DFT results

| formula | space group | case | method | result |
|---|---|---|---|---|
| HgZn4STe4 | R3m | (11-20) surface, 4.3 Å film | EV93 | electron affinity χ 2.85 eV |
| Co1 Fe4 Ga1 | #123 | - | DFT (PBEsol) | transverse sound velocity vt of the polycrystalline aggregate 3.004 km s⁻¹; θD from the mean sound velocity 446.6 K |